DFT results

r2SCAN+rVV10 run on amorphous SiO2 with 4.1 OH per nm², gain peak (mostly the symmetric C-H stretch of CH3 bonded to N) in the infrared difference spectrum (after less before, reacting groups only, field normal to the surface, 20 cm-1 line width) of the step O-H* + O-Hf(C5H5)(NMe2)2* → (O)2Hf(C5H5)(NMe2)* + HNMe2 (earlier: HfCp(NMe2)3 binds at O-H and loses NMe2 as HNMe2), 1.5 nm² cell (remark: such values missed their lab check in r2SCAN+rVV10; one small patch, and a learned potential made the glass; the product may have lower forms) finished: harmonic frequency ω = 2960 cm-1